First-principles data

1. NaMoP2O7 (P2_1/c, no. 14): r2SCAN+U incompressibility 68 GPa
2. Y2IrGa (P21/m): r²SCAN Ga-site Vzz 8.05 ×10²¹ V/m², EFG asymmetry parameter η at the Ga site 0.11, size of the Ga NMR quadrupolar coupling CQ 33.3 MHz, highest Ga NQR frequency 16.7 MHz
3. CaPt2In5 (Immm, no. 71): r²SCAN ratio of absorption cross-section to particle volume for a small sphere suspended in water at wavelengths of 400 to 700 nm 15 μm²/μm³, ratio of absorption cross-section to particle volume for a small sphere suspended in water at wavelengths of 700 to 1350 nm 4.1 μm²/μm³
4. Sr2Zn(BO3)2 (C2/m, no. 12): r²SCAN electron DOS mass mde 0.49 m_0, CB effective density of states at 300 K 8.7e+18 cm⁻³, gap to the next-higher conduction band 0.72 eV, effective mass of a hole (m*h) 1.5 m_0, hole density-of-states effective mass 3.5 m_0, effective valence band density of states (300 K) 1.7e+20 cm⁻³
5. Y6Rh2AsTe3 (C2/m, no. 12): r2SCAN+rVV10 PDOS(EF) of yttrium 4d orbitals per eV per atom of Y 0.79, PDOS(EF) of rhodium 4d orbitals per eV per atom of Rh 0.14, PDOS(EF) of arsenic 4s orbitals per eV per atom of As 0.007, PDOS(EF) of arsenic 4p orbitals per eV per atom of As 0.17, PDOS(EF) of tellurium 5s orbitals per eV per atom of Te 0.011, PDOS(EF) of tellurium 5p orbitals per eV per atom of Te 0.10
6. Ta2P3Se8 (Pbam, no. 55): r2SCAN+rVV10 number of 5d electrons per tantalum atom in filled states 3.8, number of 3p electrons per phosphorus atom in filled states 3.1, number of 4p electrons per selenium atom in filled states 4.2, band center ε_4p − EF of occupied Se states -3.35 eV
7. ScGaSn (Cmcm, no. 63): r²SCAN incompressibility 73 GPa
8. BiSe2Br4 (P-1, no. 2): r2SCAN+rVV10 ΔE_hull 7 meV/atom, E_coh 2.47 eV/atom, D_calc 4.87 g/cc, SOC-corrected formation energy -0.433 eV/atom
9. YAl5 (P6_322, no. 182): r²SCAN imaginary part of the dielectric constant due to interband transitions at 0.5 eV 159, imaginary part of the dielectric constant due to interband transitions at 0.75 eV 93, imaginary part of the dielectric constant due to interband transitions at 1 eV 81, imaginary part of the dielectric constant due to interband transitions at 1.25 eV 69, imaginary part of the dielectric constant due to interband transitions at 1.5 eV 56, imaginary part of the dielectric constant due to interband transitions at 2 eV 34
10. BaSn2 (P-3m1, no. 164): r²SCAN Ba-site Vzz 3.32 ×10²¹ V/m², EFG asymmetry parameter η at the Ba site 0.00, size of the Ba NMR quadrupolar coupling CQ 18.9 MHz, highest Ba NQR frequency 9.47 MHz, Sn-site Vzz -8.79 ×10²¹ V/m², EFG asymmetry parameter η at the Sn site 0.00
11. Cu2NiGeSe4 (C2, no. 5): r²SCAN average QTAIM atomic volume of Cu 14.8 Å^3, average QTAIM atomic volume of Ni 14.5 Å^3, average QTAIM atomic volume of Ge 16.5 Å^3, average QTAIM atomic volume of Se 26.9 Å^3
12. LaIrGeSi (Cmcm, no. 63): r²SCAN number of 5d electrons per lanthanum atom in filled states 2.2, band center ε_5d − EF of occupied La states -2.69 eV, number of 4f electrons per lanthanum atom in filled states 0.2, band center ε_4f − EF of occupied La states -1.87 eV, number of 5d electrons per iridium atom in filled states 8.1, band center ε_5d − EF of occupied Ir states -3.10 eV
13. TiCrP (Pnma, no. 62): r²SCAN unscreened plasma frequency 1.37 eV, root-mean-square Fermi velocity 1.91 ×10⁵ m/s, bulk resistivity × electron mean free path 52.8 ×10⁻¹⁶ Ω m², minimum plasma frequency 1.27 eV, ħω_p (max) 1.51 eV, best-axis ρλ 45.6 ×10⁻¹⁶ Ω m²
14. CrPd2Au6 (C2/m): r²SCAN PDOS(EF) of chromium 3d orbitals per eV per atom of Cr 0.79, PDOS(EF) of palladium 4d orbitals per eV per atom of Pd 0.33, PDOS(EF) of gold 5d orbitals per eV per atom of Au 0.079
15. Fe2OF3 (Pmn21): HSE06 calculated Eg (direct) 1.60 eV
16. Ir2InGa2 (P4/mbm, no. 127): r²SCAN In-site Vzz 26.4 ×10²¹ V/m², EFG asymmetry parameter η at the In site 0.00, size of the In NMR quadrupolar coupling CQ 493 MHz, highest In NQR frequency 82.2 MHz, Ga-site Vzz -6.10 ×10²¹ V/m², EFG asymmetry parameter η at the Ga site 0.65
17. Na3FeSe3 (P21/c): r²SCAN electron DOS mass mde 16 m_0, CB effective density of states at 300 K 1.7e+21 cm⁻³, E(next same-spin CB) − E(lowest CB) 0.00 eV, effective mass of a hole (m*h) 2.7 m_0, hole density-of-states effective mass 2.5 m_0, effective valence band density of states (300 K) 1e+20 cm⁻³
18. Li3Tl2I5 (C2/m, no. 12): r2SCAN shifted to the HSE06 gap+SOC threshold energy for direct absorption of 1 per micrometer 3.33 eV, calculated absorption onset energy minus bandgap 0.16 eV, threshold energy for direct absorption of 10 per micrometer 3.75 eV, linear absorption coefficient (direct transitions, 589 nm) 0.00 per μm, limiting efficiency of a 0.5-micrometre-thick solar cell based on the direct absorption spectrum 2.0 %
19. Rh5Cu2SiB2 (P4/mbm): r²SCAN Cu-site Vzz 0.32 ×10²¹ V/m², EFG asymmetry parameter η at the Cu site 0.88, size of the Cu NMR quadrupolar coupling CQ 1.68 MHz, highest Cu NQR frequency 0.943 MHz, Si-site Vzz 2.75 ×10²¹ V/m², EFG asymmetry parameter η at the Si site 0.00
20. BiU3N4 (P4/mmm, no. 123): r²SCAN average imaginary part of the interband relative permittivity (800–2500 nm) 22
21. RbNaHgF6 (P312): r²SCAN magnitude of the Hg spin magnetic moment with spin-orbit coupling 0.58 μ_B, magnitude of the F spin magnetic moment with spin-orbit coupling 0.23 μ_B, total ms (with SOC) 1.96 μB per formula unit
22. Ni2MnPtO8 (P2/m, no. 10): r2SCAN+U unscreened plasma frequency 1.89 eV, root-mean-square Fermi velocity 2.23 ×10⁵ m/s, bulk resistivity × electron mean free path 34.1 ×10⁻¹⁶ Ω m², minimum plasma frequency 1.44 eV, ħω_p (max) 2.47 eV, best-axis ρλ 21.8 ×10⁻¹⁶ Ω m²
23. CsRbSrI4 (I4mm, no. 107): r2SCAN+rVV10 number of 5p electrons per cesium atom in filled states 6.0, barycentre of the filled part of the Cs 5p band referenced to the valence band edge Ev -7.44 eV, number of 4p electrons per rubidium atom in filled states 6.0, barycentre of the filled part of the Rb 4p band referenced to the valence band edge Ev -10.23 eV, number of 5p electrons per iodine atom in filled states 5.8, barycentre of the filled part of the I 5p band referenced to the valence band edge Ev -0.95 eV
24. CsTlZnBr4 (P21/m): r2SCAN+rVV10 valence-band hole effective mass at an angle of 5° to the reciprocal axis a* 0.75 m_0, mh at 5° to [001] 1.4 m_0, hole effective mass along [010] 3.9 m_0